Y₃PdCu₂ (P4/mmm, no. 123)
functional: PET-OMat-S (machine-learned potential)
Voigt–Reuss–Hill shear modulus: 28.11 GPa
Hill-averaged Young's modulus: 74.77 GPa
elastic constant C11: 103.4 GPa
elastic constant C12: 57.75 GPa
elastic constant C13: 59.11 GPa
elastic constant C33: 100.8 GPa

La₅YP₂S₄ (P1, no. 1)
functional: PET-MAD-S 1.6 (machine-learned potential)
Voigt–Reuss–Hill shear modulus: 44.58 GPa
Hill-averaged Young's modulus: 112.0 GPa
highest Γ-point phonon frequency of the simulation cell: 274.9 cm^-1
ΔE_mix vs. C2/m Y₃PS₂ and C2/m La₃PS₂: 12.84 meV atom⁻¹
νH: 0.256
isotropic aggregate VP: 5.068 km/s

FeNiRh₄S₈ (F4̄3m, no. 216)
functional: MACE-MPA-0 (machine-learned potential)
Voigt–Reuss–Hill shear modulus: 43.17 GPa
Hill-averaged Young's modulus: 112.6 GPa
highest Γ-point phonon frequency of the simulation cell: 329.1 cm^-1
ΔE_mix vs. Fd3̄m FeRh₂S₄ and Fd3̄m NiRh₂S₄: 1.029 meV atom⁻¹
νH: 0.304
isotropic aggregate VP: 5.196 km/s

Mg₄Cd₅HgTe₁₀ (C222, no. 21)
functional: PET-MAD-S 1.6 (machine-learned potential)
Voigt–Reuss–Hill shear modulus: 10.89 GPa
Hill-averaged Young's modulus: 29.75 GPa
highest Γ-point phonon frequency of the simulation cell: 279.6 cm^-1
ΔE_mix vs. I4̄m2 Mg₂Cd₃Te₅ and I4̄m2 Mg₂Hg₃Te₅: 0.526 meV atom⁻¹
νH: 0.366
isotropic aggregate VP: 3.169 km/s

RuZn₄Cd₂ (I4/mmm, no. 139)
functional: PET-OMat-S (machine-learned potential)
Voigt–Reuss–Hill shear modulus: 42.82 GPa
Hill-averaged Young's modulus: 111.3 GPa
highest Γ-point phonon frequency of the simulation cell: 223.6 cm^-1
ΔE_mix vs. Fm3̄m RuZn₆ and Fm3̄m RuCd₆: 64.72 meV atom⁻¹
νH: 0.300
isotropic aggregate VP: 4.333 km/s

BaGeAsP (I2₁2₁2₁, no. 24)
functional: MACE-MPA-0 (machine-learned potential)
Voigt–Reuss–Hill shear modulus: 13.36 GPa
Hill-averaged Young's modulus: 36.37 GPa
highest Γ-point phonon frequency of the simulation cell: 336.4 cm^-1
ΔE_mix vs. I4̄2d BaGeP₂ and I4̄2d BaGeAs₂: 15.47 meV atom⁻¹
νH: 0.361
isotropic aggregate VP: 3.622 km/s

Cs4KNaAs2 (P-6m2)
functional: PET-OMat-S (machine-learned potential)
Voigt–Reuss–Hill shear modulus: 4.49 GPa
Hill-averaged Young's modulus: 11.65 GPa
elastic constant C11: 18.68 GPa
elastic constant C12: 10.76 GPa
elastic constant C13: 7.25 GPa
elastic constant C33: 8.60 GPa

CrRh2 (I41/amd)
functional: PET-OMat-S (machine-learned potential)
Voigt–Reuss–Hill shear modulus: 125.5 GPa
Hill-averaged Young's modulus: 311.1 GPa
elastic constant C11: 315.0 GPa
elastic constant C12: 157.0 GPa
elastic constant C13: 137.0 GPa
elastic constant C33: 301.1 GPa

YHf₂Zr₃N₆ (C2/m, no. 12)
functional: SevenNet-l3i5 (machine-learned potential)
Voigt–Reuss–Hill shear modulus: 122.5 GPa
Hill-averaged Young's modulus: 314.3 GPa
νH: 0.283
isotropic aggregate VP: 6.732 km/s
polycrystalline shear wave velocity: 3.702 km/s
ΘD (elastic): 530.1 K

CsRb3Pd2H8 (P-4)
functional: PBEsol
Voigt–Reuss–Hill shear modulus: 6.09 GPa
Hill-averaged Young's modulus: 16.00 GPa
highest Γ-point phonon frequency of the simulation cell: 1857 cm^-1
ΔE_mix vs. P42/mnm Cs₂PdH₄ and P42/mnm Rb₂PdH₄: 2.352 meV atom⁻¹
νH: 0.314
isotropic aggregate VP: 2.554 km/s

FeCoGa (I4mm, no. 107)
functional: r2SCAN
remark: doubtful
Voigt–Reuss–Hill shear modulus: 65.02 GPa
Hill-averaged Young's modulus: 170.5 GPa
elastic constant C11: 197.9 GPa
elastic constant C12: 127.6 GPa
elastic constant C13: 129.6 GPa
elastic constant C33: 186.8 GPa

Pd5Ni (R32)
functional: MACE-MPA-0 (machine-learned potential)
Voigt–Reuss–Hill shear modulus: 46.83 GPa
Hill-averaged Young's modulus: 127.2 GPa
elastic constant C11: 217.4 GPa
elastic constant C12: 139.3 GPa
elastic constant C13: 93.04 GPa
elastic constant C33: 259.0 GPa

Rb₂KTa₃O₉ (P3m1, no. 156)
functional: PBEsol
Voigt–Reuss–Hill shear modulus: 56.19 GPa
Hill-averaged Young's modulus: 150.6 GPa
elastic constant C11: 281.0 GPa
elastic constant C12: 114.3 GPa
elastic constant C13: 84.58 GPa
elastic constant C33: 285.7 GPa

Mg₂Au₃Cu (Cmmm, no. 65)
functional: PET-MAD-S 1.6 (machine-learned potential)
Voigt–Reuss–Hill shear modulus: 27.27 GPa
Hill-averaged Young's modulus: 73.86 GPa
νH: 0.354
isotropic aggregate VP: 3.202 km/s
polycrystalline shear wave velocity: 1.521 km/s
ΘD (elastic): 200.1 K

Rh₃Pb (Fmmm, no. 69)
functional: PET-MAD-S 1.6 (machine-learned potential)
Voigt–Reuss–Hill shear modulus: 65.26 GPa
Hill-averaged Young's modulus: 175.5 GPa
νH: 0.344
isotropic aggregate VP: 4.497 km/s
polycrystalline shear wave velocity: 2.191 km/s
ΘD (elastic): 292.3 K

Zr2TiPtS8 (P2/m)
functional: MACE-MPA-0+D3(BJ) (machine-learned potential)
Voigt–Reuss–Hill shear modulus: 23.11 GPa
Hill-averaged Young's modulus: 57.98 GPa
νH: 0.255

BaLaAsSe (R3m)
functional: PBEsol
Voigt–Reuss–Hill shear modulus: 30.34 GPa
Hill-averaged Young's modulus: 76.26 GPa
elastic constant C11: 91.23 GPa
elastic constant C12: 28.17 GPa
elastic constant C13: 37.33 GPa
elastic constant C33: 82.24 GPa

Y₂Sc₄InGaC₂ (I4/mmm, no. 139)
functional: PBEsol
remark: doubtful: differences from other cells or methods may come from unequal k-meshes, smearings or other settings
Voigt–Reuss–Hill shear modulus: 78.39 GPa
Hill-averaged Young's modulus: 185.5 GPa

In₄AlSb₅ (I4̄m2, no. 119)
functional: PBEsol
Voigt–Reuss–Hill shear modulus: 21.81 GPa
Hill-averaged Young's modulus: 56.20 GPa
elastic constant C11: 77.83 GPa
elastic constant C12: 21.40 GPa
elastic constant C13: 34.43 GPa
elastic constant C33: 62.50 GPa

Co₃PtNi₂ (P3m1, no. 156)
functional: PET-OMat-S (machine-learned potential)
Voigt–Reuss–Hill shear modulus: 101.5 GPa
Hill-averaged Young's modulus: 258.9 GPa
elastic constant C11: 366.9 GPa
elastic constant C12: 131.4 GPa
elastic constant C13: 94.18 GPa
elastic constant C33: 358.2 GPa

AlGa₃P₂Sb₂ (Pm, no. 6)
functional: r2SCAN
Voigt–Reuss–Hill shear modulus: 42.24 GPa
Hill-averaged Young's modulus: 105.0 GPa
ΔE_mix vs. Pmn21 Ga₂PSb and Pmn21 Al₂PSb: -14.11 meV atom⁻¹
νH: 0.243
estimated Vickers hardness (empirical correlation): 6.379 GPa
isotropic aggregate VP: 5.182 km/s

RbPtO₆I (P312, no. 149)
functional: MACE-MPA-0 (machine-learned potential)
Voigt–Reuss–Hill shear modulus: 20.24 GPa
Hill-averaged Young's modulus: 52.67 GPa
elastic constant C11: 118.2 GPa
elastic constant C12: 48.19 GPa
elastic constant C13: 25.52 GPa
elastic constant C33: 37.83 GPa

InGaS₂ (C2/c, no. 15)
functional: PET-OMat-S (machine-learned potential)
Voigt–Reuss–Hill shear modulus: 8.17 GPa
Hill-averaged Young's modulus: 20.73 GPa
highest Γ-point phonon frequency of the simulation cell: 363.6 cm^-1
νH: 0.268
isotropic aggregate VP: 2.570 km/s
polycrystalline shear wave velocity: 1.446 km/s

In₃PAs₂ (Pm, no. 6)
functional: MACE-MPA-0 (machine-learned potential)
Voigt–Reuss–Hill shear modulus: 23.19 GPa
Hill-averaged Young's modulus: 61.42 GPa
νH: 0.324
estimated Vickers hardness (empirical correlation): 3.502 GPa